We ran HSE06-D3(BJ)//r²SCAN+rVV10 on the reaction O-H* + Hf(MeCp)2Me(OMe) → O-Hf(MeCp)2(OMe)* + CH4 (Hf(MeCp)2Me(OMe) = methoxo(methyl)bis(methylcyclopentadienyl)hafnium) at a full inhibitor layer of ethanol (bound by EtOH + OH* → C2H5O* + H2O; 5.9 per nm²) on amorphous HfO2 surface with an OH density of 6.7 nm⁻² (1.19 nm² supercell) (remark: not checked against measurements; a surface atom is drawn up, over an unknown barrier; one patch of a glass that a learned potential made) and found that its reaction energy to the adsorbed products, relative to the separated reactants is -0.05 eV and its overall reaction energy, separated reactants to separated products is 0.16 eV. When the reaction O-H* + Ru(tmm)(CO)3 → O-Ru(CO)3(tmm·H)* (Ru(tmm)(CO)3 = tricarbonyl(trimethylenemethane)ruthenium) at a full inhibitor layer of (dimethylamino)dimethyl(3,3,3-trifluoropropyl)silane (bound by SiMe2(C2H4CF3)(NMe2) + H* → SiC5H10F3* + C2H7N; 2.1 per nm²) on amorphous SiO2 surface with an OH density of 4.1 nm⁻² (1.45 nm² supercell) is calculated with HSE06-D3(BJ)//r²SCAN+rVV10 (remark: not checked against measurements; one patch of a glass that a learned potential made; the slab has a lower form), the reaction energy to the adsorbed products, relative to the separated reactants is 0.22 eV. We ran optB88-vdW//r²SCAN+rVV10 on the reaction [C4H9S]* + AlH3(NMe3) → [C4H9S]AlH3* + NMe3 (AlH3(NMe3) = trihydrido(trimethylamine)aluminium) at a full inhibitor layer of butanethiol (bound by BuSH → C4H9S* + ½ H2; 6.1 per nm²) on bare Cu(111) slab (1.48 nm² supercell) (remark: not checked against measurements) and found that its reaction energy to the adsorbed products, relative to the separated reactants is 1.37 eV and its overall reaction energy, separated reactants to separated products is 1.74 eV. When the reaction Ru(cymene)(chd·H)* + H2 → RuH(cymene)(chd·H)* + H* (with that H on an atom that held the fragment) on amorphous Si3N4 with 4.3 NH2 and 4.3 NH per nm², carrying the product of N-H* + Ru(cymene)(chd) → N-Ru(cymene)(chd·H)* (1.16 nm² cell) is calculated with optB88-vdW//r²SCAN+rVV10 (remark: not checked against measurements; its edge-sharing tetrahedra may be unusually reactive; one patch of a glass that a learned potential made; the reference surface relaxed to a lower form; the slab has a lower form; the surface rearranged as it relaxed), the reaction energy to the adsorbed products, relative to the separated reactants is 0.28 eV. We ran rev-vdW-DF2//r²SCAN+rVV10 on the reaction Cu(dmap)2 → C10H23CuN2O2* + H* (by C-H scission; Cu(dmap)2 = bis(1-dimethylamino-2-propoxo)copper) on bare Ru(0001) slab (1.57 nm² supercell) (remark: not checked against measurements; other bonds change too) and found that its reaction energy to the adsorbed products, relative to the separated reactants is -4.45 eV. We ran optB88-vdW//r²SCAN+rVV10 on the reaction Al(iBu)3 → Al(iBu)2* + iBu* (Al(iBu)3 = triisobutylaluminium) at a full inhibitor layer of aniline (bound by aniline → C6H6N* + ½ H2; 2.7 per nm²) on bare W(110) slab (1.48 nm² supercell) (remark: not checked against measurements) and found that its reaction energy to the adsorbed products, relative to the separated reactants is 1.40 eV. We ran optB88-vdW//r²SCAN+rVV10 on the reaction O-H* + CoCp(CO)2 → O-Co(CO)2* + CpH (CoCp(CO)2 = dicarbonyl(cyclopentadienyl)cobalt) on TiN(111) with a full monolayer of O at the next-layer N lattice sites and 1/3 ML H bonded to O (0.93 nm² supercell) (remark: not checked against measurements; a structure isn't fully relaxed) and found that its reaction energy to the adsorbed products, relative to the separated reactants is -0.19 eV and its energy cost of desorbing the volatile by-product is 1.02 eV. We ran rev-vdW-DF2//r²SCAN+rVV10 on the reaction [C6H13S]* + MoCl5 → Cl* + [C6H13S]MoCl4* at a full inhibitor layer of hexanethiol (bound by HexSH → C6H13S* + ½ H2; 5.9 per nm²) on bare Mo(110) slab (1.54 nm² supercell) (remark: not checked against measurements) and found that its reaction energy to the adsorbed products, relative to the separated reactants is -0.94 eV and its overall reaction energy, separated reactants to separated products is 0.68 eV. We ran optB88-vdW//r²SCAN+rVV10 on the reaction HfCl4 → HfCl3* + Cl* on germanium (100) surface, 2×1 dimer reconstruction, with one hydrogen atom on each dimer atom (1.28 nm² supercell) (remark: not checked against measurements) and found that its reaction energy to the adsorbed products, relative to the separated reactants is 0.48 eV. When the reaction acetone → acetone* (bound by its C and its O, with one of the surface's OH pulled off it and onto the C in the product's settled form) on amorphous Al2O3 surface with an OH density of 7.2 nm⁻² (1.11 nm² supercell) is calculated with HSE06-D3(BJ)//r²SCAN+rVV10 (remark: not checked against measurements; one patch of a glass that a learned potential made; the slab has a lower form), the ΔE_rxn (separated reactants → adsorbed products, surface annealed) is -0.81 eV. We ran r²SCAN+rVV10 on the reaction B2H6 → B2H5* + H* (opening one of the surface's Si-Ge bonds) on (2×1)-reconstructed Si0.5Ge0.5(100) with each dimer atom capped by one H (1.22 nm² supercell) (remark: not checked against measurements; one random arrangement of the alloy) and found that its reaction energy to the adsorbed products, relative to the separated reactants is 0.03 eV. We ran r²SCAN+rVV10 on the reaction O-H* + MoCl5 → O-MoCl4* + HCl at a full inhibitor layer of pyridine (bound by pyridine → C5H4N* + H*; 2.0 per nm²) on amorphous MoO3 surface bearing 4.1 OH groups per square nanometer, a model of the native oxide on Mo metal (1.46 nm² supercell) (remark: not checked against measurements; a structure isn't fully relaxed; one patch of a glass that a learned potential made) and found that its overall reaction energy, separated reactants to separated products is -1.23 eV. When the reaction Ru(C5H5)(CO)2* + H2 → RuH(CO)2* + CpH on amorphous WO3 with 4.1 OH per nm² (a model of tungsten's native oxide), carrying the product of O-H* + RuCpEt(CO)2 → O-Ru(C5H5)(CO)2* + C2H6 (1.46 nm² supercell) is calculated with optB88-vdW//r²SCAN+rVV10 (remark: not checked against measurements; one patch of a glass that a learned potential made; other bonds change too; the precursor's own reaction is doubtful), the reaction energy to the adsorbed products, relative to the separated reactants is 1.06 eV and the energy cost of desorbing the volatile by-product is 0.12 eV. We ran optB88-vdW//r²SCAN+rVV10 on the reaction N-H* + SiMe3(NMe2) → N-SiMe3* + HNMe2 (SiMe3(NMe2) = (dimethylamino)trimethylsilane) on θ-TaN(0001), with a full layer of NH in the places of the next N (0.89 nm² cell) (remark: not checked against measurements; a structure isn't fully relaxed; its electronic state is in doubt) and found that its reaction energy to the adsorbed products, relative to the separated reactants is -0.81 eV, its overall reaction energy, separated reactants to separated products is -0.29 eV and its energy cost of desorbing the volatile by-product is 0.52 eV.